DFT results

crystal; space group; system; method; remark; substitution energy [eV]
InBiTe2; R3m; substitutional Hg impurity at the In site (Hg_In), 1 in 7; DFT (LDA); -; 0.37
Ti8N3O; C2/m; substitutional P impurity at the N site (P_N) (site 1 of 2), 1 in 9; DFT-HSE06; -; 2.97
BaNbP2O8; C2/m; substitutional Cl impurity at the O site (Cl_O) (site 2 of 3), 1 in 24; DFT-r2SCAN; -; 3.88
Ti2Rh; I4/mmm; substitutional Lu impurity at the Ti site (Lu_Ti), 1 in 18; DFT-HSE06; -; 1.37
Ga3Al4N7; C2/m; Ge substituting for Al (site 2 of 2), 1 in 16; PET-OMat-S (machine-learned potential); -; 3.70
AlB2-type YB2; -; substitutional Pb impurity at the Y site (Pb_Y), 1 in 8; DFT (LDA); doubtful: it includes the strain energy of another functional's geometry; 3.89
In6Se5S; P3m1; substitutional Cd impurity at the In site (Cd_In) (site 2 of 6), 1 in 18; SevenNet-0+D3(BJ) (machine-learned potential); -; 0.63
L12 CoPt3; -; substitutional Au impurity at the Pt site (Au_Pt), 1 in 24; DFT-r2SCAN; -; 0.61
ScPd2Cu; P4/mmm; substitutional Ag impurity at the Cu site (Ag_Cu), 1 in 8; DFT-HSE06; -; 0.19
X1-Lu2SiO5; -; substitutional Se impurity at the O site (Se_O) (site 2 of 5), 1 in 20; DFT-HSE06; -; 4.49
Ge3Si; R3m; substitutional Pb impurity at the Ge site (Pb_Ge) (site 4 of 12), 1 in 36; PET-MAD-S 1.6 (machine-learned potential); -; 1.02
Y8GeAs4S3; R-3m; substitutional Al impurity at the As site (Al_As) (site 2 of 2), 1 in 8; DFT-HSE06; -; 3.93
Ni5InP; P4/mmm; substitutional Ag impurity at the Ni site (Ag_Ni) (12-fold site), 1 in 20; DFT-HSE06; -; 0.91
MoSi2-type Au2Al; I4/mmm; Li substituting for Al, 1 in 9; DFT-PBEsol; -; -0.36
Rh2Al5; P63/mmc; Mg substituting for Rh (12-fold site), 1 in 8; DFT-HSE06; doubtful: it includes the strain energy of another functional's geometry; 4.58
NbMo5; C2/m; substitutional Ta impurity at the Nb site (Ta_Nb), 1 in 6; DFT-HSE06; -; -0.16
Mg3ZrIr4; P4/mmm; Ru substituting for Ir, 1 in 16; MS-B86bl; doubtful: it includes the strain energy of another functional's geometry; 1.01
L12 Pt3In; Pm-3m; substitutional Fe impurity at the In site (Fe_In), 1 in 8; SevenNet-0 (machine-learned potential); -; 1.02
CaF2-type CoSi2; -; substitutional Fe impurity at the Si site (Fe_Si), 1 in 32; optB86b-vdW; doubtful: it includes the strain energy of another functional's geometry; 0.97
YPt2Al3; P-3m1; Zn substituting for Al, 1 in 27; r2SCAN+SOC; -; 0.50
Au3Cu; Pm-3m; Pb substituting for Au, 1 in 24; DFT-r2SCAN; -; 0.80
Ba2AgIn2; C2/m; Tl substituting for In (3-fold site), 1 in 12; PET-OMAD-S (machine-learned potential); -; 0.13
LaIrPtGa2; Cmme; Au substituting for Pt, 1 in 6; DFT-r2SCAN; -; 0.93
Hg3SSe2; Cm; substitutional In impurity at the Hg site (In_Hg) (next to 1 S and 3 Se), 1 in 18; DFT-r2SCAN; -; -0.74